First-principles data

When a Si dangling bond (backed by two Si and one O) with P in place of the Si near the interface of HfO2 on Si(001) (0.5 Å into the Si from interface 1, the upper (001) face of Si against HfO2) is calculated with r²SCAN (remark: one site in one model; not checked against measurements), the passivation reaction energy (negative if exothermic) exchanging atoms with black P and Si (Fermi level at mid-gap of Si) is -0.21 eV.
When a Si dangling bond (backed by two Ge and one Si) with P in place of the Si near the interface of HfO2/SiO2 on Si0.75Ge0.25(001) strained to Si (0.6 Å into the Si0.75Ge0.25 from interface 4, the lower (001) face of Si0.75Ge0.25 against SiO2) is calculated with HSE (remark: one site in one model; not checked against measurements), the passivation reaction energy (negative if exothermic) exchanging atoms with black P and Si (Fermi level at mid-gap of Si0.75Ge0.25) is -1.48 eV.
We ran HISS on a Si dangling bond (backed by three C) with P in place of the Si near the interface of SiO2 on the polar faces of 4H-SiC (model 3) (in the 4H-SiC, 0.7 Å away from interface 1 with SiO2, Si face (0001)) (remark: one site in one model; not checked against measurements) and found that its passivation reaction energy (negative if exothermic) exchanging atoms with black P and Si (Fermi level at mid-gap of 4H-SiC) is -0.24 eV.
We ran HISS on a Si dangling bond (backed by two Si and one O) with P in place of the Si near the interface of La-doped HfO2/SiO2 on Si(001) (at a depth of 0.4 Å in Si, measured from interface 4 between its lower (001) face and SiO2) (remark: one site in one model; not checked against measurements) and found that its passivation reaction energy (negative if exothermic) exchanging atoms with black P and Si (Fermi level at mid-gap of Si) is -0.26 eV.
We ran r²SCAN on a Si dangling bond (backed by three O) with P in place of the Si near the interface of nitrided SiO2 on Si(001) (5.9 Å from interface 1 on the amorphous SiO2 side) (remark: one site in one model; not checked against measurements) and found that its passivation reaction energy (negative if exothermic) exchanging atoms with black P and Si (Fermi level at mid-gap of Si) is 1.03 eV.